Calculated properties

## a bilayer of GaSe-type GaInSe2 (Se-In-Ga-Se from the bottom) on SnSe2 in AbC AbbA stacking, sites lettered from the bottom, anions in capitals, strained to a common lattice
rev-vdW-DF2 with spin-orbit coupling results
remark: not checked against measurements
valence band maximum with respect to the top-side vacuum level, at 0.25 of the Γ→K distance: -5.754 eV
projected weight of the highest-energy valence band state on layer 1 from the bottom: 31 %
projected weight of the highest-energy valence band state on layer 2 from the bottom: 69 %
CBM energy at the M point referenced to the top-surface vacuum level: -5.178 eV
fraction of the CBM probability density in layer 1 from the bottom: 95 %
fraction of the CBM probability density in layer 2 from the bottom: 5 %

## HfSSe-on-HfS2 bilayer, AbC AbC stacked, with the HfSSe layer ordered S-Hf-Se upward, sites lettered from the bottom, anions in capitals, strained to a common lattice
rev-vdW-DF2 with spin-orbit coupling results
remark: not checked against measurements
absolute Γ-point VBM position (referenced to the vacuum above): -5.694 eV
projected weight of the highest-energy valence band state on layer 1 from the bottom: 0.00 %
projected weight of the highest-energy valence band state on layer 2 from the bottom: 100 %
CBM energy at the M point referenced to the top-surface vacuum level: -5.321 eV
fraction of the CBM probability density in layer 1 from the bottom: 83 %
fraction of the CBM probability density in layer 2 from the bottom: 17 %

## 6-layer stack of BN in Ab Bc Ab Ca Ab Bc stacking, sites lettered from the bottom, anions in capitals
r²SCAN+rVV10 results
remark: not checked against measurements
valence band maximum with respect to the top-side vacuum level, at 0.98 of the Γ→K distance: -5.900 eV
projected weight of the highest-energy valence band state on layer 1 from the bottom: 0.00 %
projected weight of the highest-energy valence band state on layer 2 from the bottom: 0.00 %
projected weight of the highest-energy valence band state on layer 3 from the bottom: 3 %
projected weight of the highest-energy valence band state on layer 4 from the bottom: 94 %
projected weight of the highest-energy valence band state on layer 5 from the bottom: 3 %

## a bilayer of ZrSSe (Se-Zr-S from the bottom) on PtSe2 in AbC BcA stacking, sites lettered from the bottom, anions in capitals, strained to a common lattice
HSE06 on r²SCAN+rVV10 geometries results
remark: not checked against measurements
absolute Γ-point VBM position (referenced to the vacuum above): -6.087 eV
projected weight of the highest-energy valence band state on layer 1 from the bottom: 98 %
projected weight of the highest-energy valence band state on layer 2 from the bottom: 2 %
CBM energy at the M point referenced to the top-surface vacuum level: -4.999 eV
fraction of the CBM probability density in layer 1 from the bottom: 0.00 %
fraction of the CBM probability density in layer 2 from the bottom: 100 %

## bilayer of PtSSe (S-Pt-Se from the bottom) in AbC BaC stacking, sites lettered from the bottom, anions in capitals
rev-vdW-DF2 with spin-orbit coupling results
remark: not checked against measurements
valence band maximum with respect to the top-side vacuum level, at 0.24 of the Γ→K distance: -5.054 eV
projected weight of the highest-energy valence band state on layer 1 from the bottom: 51 %
projected weight of the highest-energy valence band state on layer 2 from the bottom: 49 %
E_CBM − E_vac(top) at 0.50 of the way from Γ to M: -4.414 eV
fraction of the CBM probability density in layer 1 from the bottom: 28 %
fraction of the CBM probability density in layer 2 from the bottom: 72 %

## bilayer of GaSe-type GaInS2 (S-In-Ga-S from the bottom) on ZrS2 in AbC BaaB stacking, sites lettered from the bottom, anions in capitals, strained to a common lattice
r²SCAN+rVV10 results
remark: not checked against measurements
valence band maximum with respect to the top-side vacuum level, at 0.24 of the Γ→K distance: -6.285 eV
projected weight of the highest-energy valence band state on layer 1 from the bottom: 25 %
projected weight of the highest-energy valence band state on layer 2 from the bottom: 75 %
CBM energy at the M point referenced to the top-surface vacuum level: -4.878 eV
fraction of the CBM probability density in layer 1 from the bottom: 99 %
fraction of the CBM probability density in layer 2 from the bottom: 1 %

## GaS, 4 layers, AbbA CaaC AccA CbbC stacking order, sites lettered from the bottom, anions in capitals
rev-vdW-DF2 results
remark: not checked against measurements
valence band maximum with respect to the top-surface vacuum level: -5.927 eV
conduction-band minimum (CBM) measured from the upper-surface vacuum level: -4.181 eV

## monolayer α-In2Se3-type In2SSe2 whose planes run S, In, Se, In, Se from the bottom, relaxed from a polar start, fourfold metal below and sixfold above
r²SCAN+rVV10 results
remark: not checked against measurements; another form is lower than the polar one
vacuum-aligned VBM (top-side vacuum, at fractional distance 0.26 from Γ to M): -6.615 eV
Γ-point CB edge position vs. top vacuum level: -5.731 eV

## SiGeSeTe monolayer of the SnS structure type whose top side carries Si and Te and whose bottom side carries Ge and Se, relaxed from a polar start
HSE06 on r²SCAN+rVV10 geometries results
remark: not checked against measurements; another form is lower than the polar one
VBM w.r.t. upper vacuum, at 0.75 ΓX from Γ: -4.278 eV
conduction band minimum relative to the vacuum above (at 0.75 of the way from Γ to X): -3.346 eV

## a bilayer of SnSSe (Se-Sn-S from the bottom) on HfSe2 in AbC BaC stacking, sites lettered from the bottom, anions in capitals, strained to a common lattice
optB86b-vdW results
remark: not checked against measurements
valence band maximum with respect to the top-surface vacuum level: -6.045 eV
conduction-band minimum (CBM) measured from the upper-surface vacuum level: -5.659 eV

## single ZrS2 sheet on a polar monolayer In2Te3 substrate of the α-In2Se3 structure type, 2×2 on √3×√3 cells, rotated by 30°, the polar layer strained to fit, the polar layer's dipole towards ZrS2, which lies on its fourfold side
optB86b-vdW results
remark: not checked against measurements; rough, as the gap is nearly or fully closed
valence band maximum with respect to the top-surface vacuum level: -5.414 eV
conduction-band minimum (CBM) measured from the upper-surface vacuum level: -5.485 eV

## ZrSSe-on-SnS2 bilayer, AbC AbC stacked, with the ZrSSe layer ordered Se-Zr-S upward, sites lettered from the bottom, anions in capitals, strained to a common lattice
rev-vdW-DF2 results
remark: not checked against measurements
valence band maximum with respect to the top-surface vacuum level: -5.975 eV
conduction-band minimum (CBM) measured from the upper-surface vacuum level: -5.488 eV

## bilayer of WSiGeN4 (N-Si-N-W-N-Ge-N from the bottom) on WSiGeN4 (N-Ge-N-W-N-Si-N from the bottom) in AbBcBbA BcCaCcB stacking, sites lettered from the bottom, anions in capitals
optB86b-vdW results
remark: not checked against measurements
valence band maximum with respect to the top-surface vacuum level: -5.501 eV
conduction-band minimum (CBM) measured from the upper-surface vacuum level: -3.996 eV

## HfSSe-on-ZrS2 bilayer, AbC AbC stacked, with the HfSSe layer ordered S-Hf-Se upward, sites lettered from the bottom, anions in capitals, strained to a common lattice
rev-vdW-DF2 with spin-orbit coupling results
remark: not checked against measurements
absolute Γ-point VBM position (referenced to the vacuum above): -5.755 eV
projected weight of the highest-energy valence band state on layer 1 from the bottom: 0.00 %
projected weight of the highest-energy valence band state on layer 2 from the bottom: 100 %
CBM energy at the M point referenced to the top-surface vacuum level: -5.455 eV
fraction of the CBM probability density in layer 1 from the bottom: 96 %
fraction of the CBM probability density in layer 2 from the bottom: 4 %

## a bilayer of ZrSSe (S-Zr-Se from the bottom) on GaSe in AbbA CaB stacking, sites lettered from the bottom, anions in capitals, strained to a common lattice
optB86b-vdW results
remark: not checked against measurements
valence band maximum with respect to the top-surface vacuum level: -5.951 eV
conduction-band minimum (CBM) measured from the upper-surface vacuum level: -5.330 eV

## an α-In2Se3-type monolayer of Al2Te3, relaxed from a polar start, fourfold metal below and sixfold above
PBEsol results
remark: not checked against measurements
valence band maximum with respect to the top-surface vacuum level: -5.538 eV
conduction-band minimum (CBM) measured from the upper-surface vacuum level: -4.697 eV

## parallel-stacked bilayer MgBr2 (AbC AbC), sites lettered from the bottom, anions in capitals
rev-vdW-DF2 results
remark: not checked against measurements
valence band maximum with respect to the top-surface vacuum level: -7.488 eV
conduction-band minimum (CBM) measured from the upper-surface vacuum level: -2.946 eV

## a bilayer of BiTeI (I-Bi-Te from the bottom) on BiTeI (Te-Bi-I from the bottom) in AbC AcB stacking, sites lettered from the bottom, anions in capitals
rev-vdW-DF2 results
remark: not checked against measurements
valence band maximum with respect to the top-surface vacuum level: -5.694 eV
conduction-band minimum (CBM) measured from the upper-surface vacuum level: -4.284 eV

## a bilayer of PtSSe (Se-Pt-S from the bottom) on ZrS2 in AbC AbC stacking, sites lettered from the bottom, anions in capitals, strained to a common lattice
rev-vdW-DF2 with spin-orbit coupling results
remark: not checked against measurements
valence band maximum with respect to the top-side vacuum level, at 0.41 of the Γ→K distance: -6.441 eV
projected weight of the highest-energy valence band state on layer 1 from the bottom: 2 %
projected weight of the highest-energy valence band state on layer 2 from the bottom: 98 %
CBM energy at the M point referenced to the top-surface vacuum level: -6.159 eV
fraction of the CBM probability density in layer 1 from the bottom: 98 %
fraction of the CBM probability density in layer 2 from the bottom: 2 %

## a bilayer of ZrSSe (S-Zr-Se from the bottom) on SnSe2 in AbC AbC stacking, sites lettered from the bottom, anions in capitals, strained to a common lattice
LDA results
remark: not checked against measurements
valence band maximum with respect to the top-surface vacuum level: -6.009 eV
conduction-band minimum (CBM) measured from the upper-surface vacuum level: -5.578 eV

## a bilayer of MoSSe (S-Mo-Se from the bottom) on MoSSe (Se-Mo-S from the bottom) in AbA BcB stacking, under a vertical pressure of 1 GPa, sites lettered from the bottom, anions in capitals
LDA results
remark: not checked against measurements
valence band maximum with respect to the top-surface vacuum level: -4.683 eV
conduction-band minimum (CBM) measured from the upper-surface vacuum level: -4.021 eV

## an antiparallel bilayer of GaSe-type InS on SnSe2 in AbC BaaB stacking, sites lettered from the bottom, anions in capitals, strained to a common lattice
optB86b-vdW results
remark: not checked against measurements
valence band maximum with respect to the top-surface vacuum level: -6.200 eV
conduction-band minimum (CBM) measured from the upper-surface vacuum level: -5.500 eV

## bilayer of α-In2Se3-type Al2Se3 (fourfold side down) on α-In2Se3-type Al2Se3 (fourfold side up) in AcBbA BaAcB stacking, sites lettered from the bottom, anions in capitals
r²SCAN+rVV10 results
remark: not checked against measurements
vacuum-aligned VBM (top-side vacuum, at fractional distance 0.24 from Γ to M): -6.855 eV
projected weight of the highest-energy valence band state on layer 1 from the bottom: 50 %
projected weight of the highest-energy valence band state on layer 2 from the bottom: 50 %
CBM energy at the M point referenced to the top-surface vacuum level: -4.980 eV
fraction of the CBM probability density in layer 1 from the bottom: 50 %
fraction of the CBM probability density in layer 2 from the bottom: 50 %

## monolayer NbOBr2 (NbOI2 type), at -1% biaxial strain, relaxed from a polar start
LDA results
remark: not checked against measurements; it has no polar well
valence band maximum with respect to the top-surface vacuum level: -5.859 eV
conduction-band minimum (CBM) measured from the upper-surface vacuum level: -5.166 eV

## Se-In-In-S-S-In-In-Se (bottom to top) In2SSe bilayer of GaSe-type layers in AbbA CbbC stacking, sites lettered from the bottom, anions in capitals
rev-vdW-DF2 results
remark: not checked against measurements
valence band maximum with respect to the top-surface vacuum level: -5.939 eV
conduction-band minimum (CBM) measured from the upper-surface vacuum level: -4.849 eV

## a 6-layer stack of WSe2 in AbA CaC AbA CaC AbA BcB stacking, sites lettered from the bottom, anions in capitals
rev-vdW-DF2 with spin-orbit coupling results
remark: not checked against measurements
valence-band maximum (VBM) at K vs. vacuum above the slab: -5.085 eV
projected weight of the highest-energy valence band state on layer 1 from the bottom: 0.00 %
projected weight of the highest-energy valence band state on layer 2 from the bottom: 0.00 %
projected weight of the highest-energy valence band state on layer 3 from the bottom: 0.00 %
projected weight of the highest-energy valence band state on layer 4 from the bottom: 0.00 %
projected weight of the highest-energy valence band state on layer 5 from the bottom: 1 %

## CuYP2S6 monolayer isostructural with monolayer CuInP2S6, relaxed from a polar start, dipole pointing up
PBEsol results
remark: not checked against measurements; another form is lower than the polar one
valence band maximum with respect to the top-surface vacuum level: -6.017 eV
conduction-band minimum (CBM) measured from the upper-surface vacuum level: -4.142 eV

## CuBiP2S6 monolayer isostructural with monolayer CuInP2S6, relaxed from a polar start, dipole pointing up
r²SCAN+rVV10 results
remark: not checked against measurements
vacuum-aligned VBM (top-side vacuum, at fractional distance 0.53 from Γ to M): -6.059 eV
conduction band minimum at K relative to the top vacuum level: -3.722 eV

## a bilayer of H-MoSTe (Te-Mo-S from the bottom) on H-MoSTe (S-Mo-Te from the bottom) in AbA CbC stacking, sites lettered from the bottom, anions in capitals
LDA results
remark: not checked against measurements
valence band maximum with respect to the top-surface vacuum level: -6.129 eV
conduction-band minimum (CBM) measured from the upper-surface vacuum level: -5.135 eV

## PtSSe (S/Pt/Se, bottom to top) atop monolayer HfS2, AbC AcB stacking, sites lettered from the bottom, anions in capitals, strained to a common lattice
HSE06 on r²SCAN+rVV10 geometries results
remark: not checked against measurements
valence band maximum with respect to the top-side vacuum level, at 0.24 of the Γ→K distance: -5.972 eV
projected weight of the highest-energy valence band state on layer 1 from the bottom: 20 %
projected weight of the highest-energy valence band state on layer 2 from the bottom: 80 %
CBM energy at the M point referenced to the top-surface vacuum level: -4.246 eV
fraction of the CBM probability density in layer 1 from the bottom: 99 %
fraction of the CBM probability density in layer 2 from the bottom: 1 %

## a bilayer of PtSSe (Se-Pt-S from the bottom) on PtS2 in AbC AcB stacking, sites lettered from the bottom, anions in capitals, strained to a common lattice
LDA results
remark: not checked against measurements
valence band maximum with respect to the top-surface vacuum level: -6.087 eV
conduction-band minimum (CBM) measured from the upper-surface vacuum level: -5.244 eV

## CdI2-type ZnBr2 layer stacked antiparallel on SnSe2 in the AbC AcB configuration, sites lettered from the bottom, anions in capitals, strained to a common lattice
optB86b-vdW results
remark: not checked against measurements
valence band maximum with respect to the top-surface vacuum level: -5.884 eV
conduction-band minimum (CBM) measured from the upper-surface vacuum level: -5.195 eV